Compound & Symmetry & System & Method & Remark & Result \\
\hline
Mo(PF₃)₅ surface species on a Mo₅Si₃(110) slab with silicon termination & - & - & rev-vdW-DF2 & this method missed its lab check & reaction energy to form it from solid molybdenum and gaseous HF, PH₃ and H₂ -10.16 eV \\
aqueous HF₂⁻ attack on the In-O bond joining In(OH)₂(H₂O) and OSn(OH)₃ in a cluster model of an In/Ga/Zn/Sn oxide like IGZO or ITO & - & extra explicit waters: 3, etchant: 1 M, path: new group binds to the metal first & r2SCAN-D4/SMD//B3LYP-D4 & this method missed its lab check; the change with temperature is unreliable; the metal has fewer neighbors than in many solids, so may react far more easily than its film; the metal may hold too few waters; ωB97M-V's barriers on metals are below measured ones; forms with a further bridge, which can be much lower, were left out & common logarithm of the transition-state theory (TST) rate per bond per second in 1 molar etchant at 80 °C 5.1 \\
m-HfO₂ & - & lutetium-tungsten pair (Lu_Hf–W_Hf), minimum-energy configuration at every charge state & r²SCAN & the supercell may bias an open shell's anisotropy; not checked against measurements & slope of defect formation energy vs. (001) biaxial tensile strain, charge state -1, Fermi level at VBM -74 meV/%; formation energy change per unit tensile strain under [100] uniaxial stress, q = -1, EF at the valence band maximum -63 meV/% \\
bare (11̄02) surface of α-Al₂O₃ & - & etch step PF3(g) → F (on 1 Al) + PF2 (on 2 Al and 1 O) (PF3 breaking its P-F bond), lateral cell size: 1.22 nm² & r2SCAN+rVV10 & the saddle covers only a later part of the step & Δμ⊥ per cell (initial surface → TS, outward positive) -0.26 e Å \\
Al₃GaP₄ & P4̄3m & interstitial silicon atom (Siᵢ), chemically ordered alloy & r2SCAN with HSE06 band edges & a lower state may be missing; a charge may not be stable & (0/−) level relative to the valence band maximum 2.24 eV; (0/−) level's depth below the conduction band minimum 0.07 eV \\
Cu at the coincidence interface of Mo(110) with Ti(0001) & - & one solute atom per 1.05 nm², matched at 15:14 surface cells, rotated by 0.4°, Ti strained by 1.4% and -0.6% & r²SCAN & this method missed its lab check; an idealized interface, with no sites tried inside the Ti; the partner has distorted; may depend strongly on the coverage; the host has moments that may be an artifact & Rice-Wang change in work of separation per solute atom, solute on the Ti fracture surface (negative if embrittling) 0.79 eV; ΔW_sep (solute on the Ti fracture surface) 0.12 J/m2 \\
monoclinic O₂Zr & P2₁/c & carbon-lanthanum pair (C_O–La_Zr), defect charge -1, O site with CN = 4, host d(O–Zr) = 2.15–2.27 Å & r²SCAN & - & average partial charge from Bader analysis of 2 oxygen atoms 2.4 Å away from the defect center -1.35 e; average partial charge from Bader analysis of 2 zirconium atoms 2.6 Å away from the defect center 2.49 e; O Bader charge (one atom, 2.7 Å from the defect center) -1.18 e; Zr Bader charge (one atom, 2.9 Å from the defect center) 2.58 e; O Bader charge (one atom, 2.9 Å from the defect center) -1.29 e; O Bader charge (one atom, 3.0 Å from the defect center) -1.35 e \\
4H-CSi & - & phosphorus-phosphorus pair (P_C–P_Si), 4H polytype, charge +1, spin 1/2, on the hexagonal site of C and the quasi-cubic site of Si, about Cs symmetry, nucleus: C with 1 P at 1.79 Å and 3 Si at 1.90 to 1.93 Å, 1.79 Å from the atom with the most spin, mean of 2 alike & DD-PBE0 on HSE06 geometries & this charge is never the stable one & carbon-13 contact hyperfine coupling 25.1 MHz; dipolar part of the ¹³C hyperfine interaction, (A∥ − A_iso)/2 1.95 MHz; net unpaired spin inside the atomic Voronoi polyhedron 0.030 electrons \\
SiCl₄* → SiCl₃* + Cl* on tetragonal WSi₂(112), Si-terminated, 4.8 CH₃ nm⁻² precoverage & - & periodic surface cell of 1.24 square nanometres & harmonic transition-state theory on optB88-vdW//rev-vdW-DF2 & the same calculation in rev-vdW-DF2 missed its lab check on clean surfaces' barriers; only an estimate, as no saddle converged; may be too fast, as any rise to the separated fragments isn't counted & decadic logarithm of the forward rate coefficient in s⁻¹ at 200 °C -3.4; decadic logarithm of the forward rate coefficient in s⁻¹ at 300 °C -0.5; decadic logarithm of the forward rate coefficient in s⁻¹ at 400 °C 1.5; log₁₀ of the reaction probability per gas-surface collision at 300 °C, without blocking by the layer -13.5 \\
2H-MoS2 & P63/mmc & O on S's site next to Ti on Mo's site, 2H polytype, at the measured lattice, charge -2 & r²SCAN & - & average partial charge from Bader analysis of 2 sulfur atoms 4.0 Å away from the defect center -0.66 e; average partial charge from Bader analysis of 2 molybdenum atoms 4.1 Å away from the defect center 1.24 e \\
Ge(110) surface with each topmost Ge atom bonded to one H atom & - & etch step (*Ge)(*GeH)2Ge• + SF4(g) → (*Ge)(*GeH)2GeF + SF3(g) (the dangling bond taking F from SF4), lateral cell size: 1.36 nm² & RPBE//r2SCAN+rVV10 & not checked against measurements & pre-reaction adsorption energy (negative = favorable) 0.17 eV; ΔE (separated reactants → adsorbed products) -0.74 eV \\
gaseous InH2(OH) & - & name: dihydrido(hydroxo)indium & G0W0@ωB97X-D3(BJ)//ωB97X-D3(BJ) & not checked against measurements & binding energy of occupied level 2, counted from the highest, with levels of like energy grouped 11.0 eV; binding energy of occupied level 3, counted from the highest, with levels of like energy grouped 11.5 eV; binding energy of occupied level 4, counted from the highest, with levels of like energy grouped 13.9 eV; binding energy of occupied level 5, counted from the highest, with levels of like energy grouped 15.9 eV; binding energy of occupied level 6, counted from the highest, with levels of like energy grouped 24.9 eV; binding energy of occupied level 7, counted from the highest, with levels of like energy grouped 29.7 eV \\
beta-Si₃N₄ (0001) (clean surface) & - & N atom (bonded to 2 C and Ta) of intact adsorbed Ta(NtBu)(NEt2)3, surface coverage 0.67 nm⁻² & HSE06 ΔSCF on r2SCAN+rVV10 geometries & not checked against measurements; the surface is metastable, as it has a lower form & ΔBE N 1s (ref. N bonded to 2 C and Ta in gaseous Ta(NtBu)(NEt2)3) 1.38 eV \\
HfZrO4 & P21 & interstitial Pt, an ordered alloy & DD-RSH-CAM & a lower state may be missing; spin-orbit coupling matters here, and is left out; less sure for a partly filled d or f shell; this method missed its lab check & (4+/2+) level relative to the valence band maximum 2.34 eV; (4+/2+) level's depth below the conduction band minimum 4.38 eV; (2+/0) level relative to the valence band maximum 3.81 eV; (2+/0) level's depth below the conduction band minimum 2.91 eV \\
amorphous ternary oxide containing indium and zinc in a mole ratio of 1 to 1 & - & In atom (bonded to 6 O; 3.80 Å from the defect) at interstitial H (charge -1; as H on metal; nearest metals Zn at 1.6 Å, In at 1.9 Å, Zn at 2.2 Å, In at 3.2 Å and In at 3.2 Å) & LAK on r2SCAN geometries & such values missed their lab check, which had only other elements; a learned potential made the glass; usually not the lowest form at this charge & quadrupole coupling constant C_Q of ¹¹⁵In -71 MHz \\
low-density amorphous InGaZnO₄ (5.24 g/cm³) & - & O vacancy holding one H (charge 0; as H on metal; the missing O was bonded to 2 In and 1 Ga; nearest metals Ga at 2.0 Å, In at 2.3 Å, In at 2.9 Å, Ga at 3.0 Å and In at 3.5 Å) & LAK on r2SCAN geometries & not checked against measurements; a learned potential made the glass; it may ionize in a larger cell; this form is never the stable one in HSE06 & rms width of the whole ESR spectrum from In, Ga and H hyperfine coupling 469.4 mT; standard deviation of the full EPR spectrum due to In, Ga and H hyperfine splittings excluding the largest-contributing nucleus 39.9 mT; participation ratio P of the spin distribution (~170-atom cell, whole cell = 1) 0.039 \\